Simulation summary

Compound & System & Theory & Remark & Result \\
\hline
surface reaction CH3CH2CH2CH2_ads → CH3CH2CHCH2_ads + H_ads on single-crystal Rh(100) & - & r2SCAN+rVV10//rev-vdW-DF2 & the same calculation in rev-vdW-DF2 missed its lab check & forward barrier E_a,fwd, referenced to the adsorbed reactant 0.10 eV \\
the reaction CHCHCCHC* → CHCCHC* + CH* on Ir(100) & - & rev-vdW-DF2 & this method missed its lab check & forward barrier E_a,fwd, referenced to the adsorbed reactant 1.25 eV \\
surface reaction C2H2(ads) → CHC(ads) + H(ads) on ScSi(010) with mixed Sc/Si termination (c < a < b) & - & r2SCAN+rVV10//rev-vdW-DF2 & the same calculation in rev-vdW-DF2 missed its lab check & forward barrier E_a,fwd, referenced to the adsorbed reactant 1.00 eV; TS energy vs. gas-phase reactant -1.21 eV \\
the reaction HCOOH* → CHOH* + O* on Mo(110) precovered with 2.3 acac per nm² & 1.75 nm² cell, acac: acetylacetonate & r2SCAN+rVV10//rev-vdW-DF2 & the same calculation in rev-vdW-DF2 missed its lab check on clean surfaces' barriers; the layer has a lower arrangement that the search missed & forward barrier E_a,fwd, referenced to the adsorbed reactant 0.25 eV; activation barrier for the back reaction starting from separately adsorbed products 1.93 eV \\
CH3I* → CH3* + I* on Si-terminated ZrSi2(021) (c < a < b) & - & RPBE//rev-vdW-DF2 & - & forward barrier E_a,fwd, referenced to the adsorbed reactant 0.90 eV; TS energy vs. gas-phase reactant 0.79 eV \\
the reaction P(CH3)2* → PCH3* + CH3* on Al/Cu-terminated η2-CuAl(001) (axes b < c < a) & - & optB88-vdW//rev-vdW-DF2 & the same calculation in rev-vdW-DF2 missed its lab check & forward barrier E_a,fwd, referenced to the adsorbed reactant 1.83 eV \\
reaction Ti(CH3CH(CH3)O)4* → Ti(CH3CH(CH2)O)(CH3CH(CH3)O)3* + H* on Si/Ti-terminated C54-TiSi2(131) (axes a < b < c) & - & RPBE//rev-vdW-DF2 & - & forward barrier E_a,fwd, referenced to the adsorbed reactant 1.80 eV; TS energy vs. gas-phase reactant 0.75 eV \\
dissociation of Al(CH3CH(CH2)CH3)3Cl* into Al(CH3CH(CH2)CH3)2Cl* and CH3CH(CH2)CH3* on Al/Ru-terminated RuAl(110) & - & optB88-vdW//rev-vdW-DF2 & the same calculation in rev-vdW-DF2 missed its lab check; a lower path, on which other bonds change too, may exist & forward barrier E_a,fwd, referenced to the adsorbed reactant 0.71 eV \\